Calculated properties

r2SCAN+rVV10 gives InMe3 adsorbed on bare α-Al2O3(0001) (associative (non-dissociative) adsorption at 0.73 nm⁻²) (remark: at best metastable, as a reacted form is lower in r2SCAN+rVV10) a shortest interfacial C-Al bond, adsorbate C to substrate Al of 2.37 Å and a largest change in In-C bond length on adsorption of 0.026 Å. rev-vdW-DF2 predicts that CH3C adsorbed on Al/Sc-terminated Al3Sc(111) has a nearest-neighbour C_ads–Al_surf distance of 1.96 Å, a nearest-neighbour C_ads–Sc_surf distance of 2.19 Å, a nearest-neighbour H_ads–Sc_surf distance of 2.17 Å, a C–C bond length in the adsorbate of 1.50 Å and a longest C-H bond length in the adsorbate of 1.15 Å. rev-vdW-DF2 gives dmbd adsorbed on Al-terminated RuAl(100) (dmbd: 2,3-dimethylbutadiene) a nearest-neighbour C_ads–Al_surf distance of 2.07 Å and a longest C–C bond in the adsorbed species of 1.51 Å. rev-vdW-DF2 predicts that CC(O)CC(CF$_{2}$)O(ads) on Al-terminated CuAl$_{2}$(001), θ phase (remark: the surface itself rearranges) has a nearest-neighbour C_ads–Al_surf distance of 1.95 Å, a nearest-neighbour C_ads–Cu_surf distance of 2.03 Å, a nearest-neighbour O_ads–Al_surf distance of 1.80 Å, a longest C–C bond in the adsorbed species of 1.50 Å, an intramolecular C–O bond length of the adsorbed species of 1.34 Å and a longest C-F bond length in the adsorbate of 1.40 Å. rev-vdW-DF2 gives Al(C$_{2}$H$_{5}$)$_{3}$Cl(ads) on Al$_{3}$Ta(110) with Al termination a nearest-neighbour C_ads–Al_surf distance of 2.54 Å, a nearest-neighbour Cl_ads–Al_surf distance of 2.36 Å, a longest Al-C bond length in the adsorbate of 2.03 Å, a longest C–C bond in the adsorbed species of 1.54 Å and an intramolecular Al–Cl bond length of the adsorbed species of 2.40 Å. rev-vdW-DF2 predicts that C$_{2}$H$_{4}$(ads) on Al$_{3}$Ti(110) with Al termination has a nearest-neighbour C_ads–Al_surf distance of 1.99 Å, a longest C-H bond length in the adsorbate of 1.13 Å and a C–C bond length in the adsorbate of 1.53 Å. rev-vdW-DF2 gives ring-C6 adsorbed on Al/Ni-terminated NiAl(110) (ring-C6: a ring of bare carbon atoms) a nearest-neighbour C_ads–Al_surf distance of 1.95 Å, a nearest-neighbour C_ads–Ni_surf distance of 2.01 Å and a longest C–C bond in the adsorbed species of 1.45 Å.